First-principles data

* diffusion of O_i along the (101) twin interface in NiSi (MnP type): RPBE (remark: not checked against measurements; some host atoms leave their sites in the lowest form) segregation energy of the defect from the NiSi lattice interior (negative = trapped at the boundary) -1.71 eV